First-principles data

* zinc blende Al0.83Sc0.17N with Y on 16.7% of the cation sites, stress-free, one quasi-random Al32Sc8Y8N48 cell: DFT (r2SCAN) (remark: not checked against measurements) energy relative to the wurtzite phase 107.6 meV per formula unit